r2SCAN meta-GGA run on cubic AlMn (space group #221) finished: lattice constant a = 3.031 Å [experiment: a = 2.98 Å (CsCl type)]
r2SCAN meta-GGA run on antiperovskite Ca3NTl, neutral Ca(i) defect, 40-atom cell, chemical potentials of the pure elements (remark: doubtful) finished: formation energy = 2.11 eV
r2SCAN meta-GGA run on trigonal C3Ga2Hf8N3 (space group #164), neutral H(i) defect, periodic cell with 48 atoms finished: density of states within about 0.4 eV of the Fermi level = 0.222 states/eV per atom
r2SCAN+rVV10 run on cubic NiTi3 (space group #223), Co(Ni) defect, site fraction 1/8 finished: density of states within about 0.4 eV of the Fermi level = 1.236 states/eV per atom
r2SCAN meta-GGA run on orthorhombic CuInSe3Sr (space group #63) finished: mean electron effective mass = 0.13 electron masses
HSE06+D3(BJ) run on trigonal AlGaSSe (space group #164), neutral V(S) defect, periodic cell with 32 atoms (remark: doubtful: the cell, or its vacuum, may be too small for this result) finished: calculated widest gap near the Fermi level = 1.357 eV, calculated gap between filled and empty levels = 1.357 eV
r2SCAN meta-GGA run on hexagonal B4CaSc(11-20) surface (space group #191), 6.3 Å thick film finished: density of states within about 0.2 eV of the Fermi level = 0.243 states/eV per atom
DFT-LDA run on monoclinic Li4N6Si2Sr3 (space group #12), C(N) defect (7-fold site), site fraction 1/18 finished: calculated widest gap near the Fermi level = 1.400 eV, calculated gap between filled and empty levels = 0.000 eV
GGA-PBEsol run on tetragonal Ir3MgV2(110) surface (space group #123), 9.9 Å thick film finished: density of states within about 0.2 eV of the Fermi level = 0.885 states/eV per atom
rev-vdW-DF2 run on monoclinic HfSe8Ti2Zr (space group #12), nanosheet, 1 monolayer (remark: doubtful: it includes the strain energy of another functional's geometry) finished: formation energy = -1.17 eV per atom
HSE06 hybrid DFT run on orthorhombic Ga2O4V (space group #74), neutral Vac(Ga) defect (4-fold site), periodic cell with 28 atoms finished: density of states within about 0.4 eV of the Fermi level = 0.114 states/eV per atom, spin polarisation near the Fermi level = 68.00 %, net spin moment of the cell = 0.984 μB, largest spin moment on one atom = 2.101 μB
DFT-LDA run on cubic CaScZn4 (space group #216), Lu(Sc) defect, site fraction 1/4 finished: density of states within about 0.4 eV of the Fermi level = 0.563 states/eV per atom
GGA-PBEsol run on orthorhombic Pb3Ru2Sn (space group #42) finished: longitudinal speed of sound in a polycrystal = 3.809 km/s, transverse speed of sound in a polycrystal = 2.025 km/s, elastic Debye temperature = 245.1 K
GGA-PBEsol run on monoclinic AuI6Tl(100) surface (space group #12), 14.7 Å thick film finished: surface energy = 0.17 J/m²
DFT-LDA run on Pd2InAl (space group P4/mmm), (110) surface, 17.3 Å film (remark: doubtful: it includes the strain energy of another functional's geometry) finished: surface energy = 1.28 J/m²
TM run on rhombohedral CaNi2O6Ru (space group #146), neutral He(i) defect, 40-atom cell, chemical potentials of the pure elements (remark: doubtful: it includes the strain energy of another functional's geometry) finished: formation energy = 1.64 eV
GGA-PBEsol run on tetragonal Nb14RhTa (space group #123), neutral Ta(Nb) defect (site 4 of 5), periodic cell with 32 atoms finished: density of states within about 0.4 eV of the Fermi level = 1.119 states/eV per atom
SG4 run on trigonal In4N3P (space group #156), neutral V(N) defect (site 3 of 3), 32-atom cell, chemical potentials of the pure elements (remark: doubtful: it includes the strain energy of another functional's geometry) finished: formation energy = 1.35 eV
GGA-PBEsol run on Zr3CoGe2 (space group Pnma), (001) surface, 5.2 Å film finished: density of states within about 0.2 eV of the Fermi level = 0.834 states/eV per atom
MS-PBEl run on trigonal AlGeO3(10-10) surface (space group #162), 12.6 Å thick film finished: calculated band gap = 3.57 eV
HSE06 hybrid DFT run on orthorhombic Mo3NbTi2(010) surface (space group #38), 4.4 Å thick film (remark: doubtful: it includes the strain energy of another functional's geometry) finished: surface energy = 2.59 J/m²
HSE06 hybrid DFT run on rhombohedral AlCu2IrSc4(10-10) surface (space group #166), 6.6 Å thick film (remark: doubtful: it includes the strain energy of another functional's geometry) finished: surface energy = 1.63 J/m²
rMS-RPBEl run on double perovskite Ca2CoO6Te(010) surface, 8.4 Å thick film (remark: doubtful: it includes the strain energy of another functional's geometry) finished: surface energy = 0.90 J/m²
GGA-PBEsol run on orthorhombic BiSc3Te3Y (space group #38) finished: formation energy = -1.11 eV per atom
r2SCAN meta-GGA run on tetragonal Fr2H2Pt(100) surface (space group #139), 4.4 Å thick film finished: ionization potential = 2.38 eV
CAM-B3LYP run on monoclinic Cd2Mg3O6Zn (space group #8) (remark: doubtful: it includes the strain energy of another functional's geometry) finished: energy of mixing from CdZn2O3 and CdMg2O3 in the P21 structure = -3.954 meV/atom
GGA-PBEsol run on HfZr3S6Se2 (space group P2/m), Ta substituting for Zr (site 3 of 3), 1 in 6 (remark: doubtful: the moment doesn't fit the electron count, so bands are partly filled on this k-mesh) finished: net spin moment of the cell = 0.536 μB, largest spin moment on one atom = 0.319 μB
TASK run on monoclinic Br3NY2 (space group #12) finished: calculated band gap = 3.00 eV
HISS run on hexagonal Pd2Sn3(0001) surface (space group #194), 13.0 Å thick film (remark: doubtful: it includes the strain energy of another functional's geometry) finished: surface energy = 0.97 J/m²
r2SCAN meta-GGA run on triclinic Co3Ge3NiSiTi2 (space group #1) finished: density = 7.136 g/cm³, mean distance to the nearest neighbour = 2.341 Å, lattice constant a = 5.179 Å, lattice constant b = 5.181 Å, lattice constant c = 5.635 Å, mean distance from Si to its 5 nearest neighbours = 2.231 Å
GGA-PBEsol run on Y4TeSe2 (space group R-3m), neutral Y vacancy (6-fold site), 28-atom cell finished: density of states within about 0.4 eV of the Fermi level = 0.651 states/eV per atom
r2SCAN meta-GGA run on rhombohedral Cu3Ni (space group #166) finished: density of states within about 0.2 eV of the Fermi level = 0.516 states/eV per atom